First-principles data

rev-vdW-DF2 run on NH₃* dissociating into NH₂* and H* on Mo (110) precovered with 1.1 methylbenzene per square nanometre, 1.75 nm² cell finished: length of the breaking N-H bond in the transition state = 1.33 Å, imaginary frequency of the transition state (magnitude, rigid slab) = 1289 cm-1, net atomic Bader charges summed over the adsorbate in the transition state = -0.34 e, zero-point energy correction to the forward activation energy = -0.18 eV